PBE run on monoclinic lutetium niobate (P21) finished: lowest zone-centre optic mode frequency (negative when imaginary) = 105.4 cm⁻¹, relative permittivity εr (electronic contribution, averaged over directions) = 5.562, mean long-wavelength refractive index = 2.358
vdW-DF-cx run on tungsten dioxide, (100)-oriented film, roughly 10 angstroms thick finished: DOS within ~0.2 eV of EF = 0.376 states/eV per atom